Simulation summary

## Na<sub>4</sub>CuNCl<sub>2</sub> (Immm)
HSE06 results
remark: doubtful: it includes the strain energy of another functional's geometry
formation energy per atom: -0.9 eV atom⁻¹

## CuCd<sub>2</sub>AlS<sub>4</sub> (I-4)
PBEsol results
θ<sub>D</sub> from the mean sound velocity: 288.9 K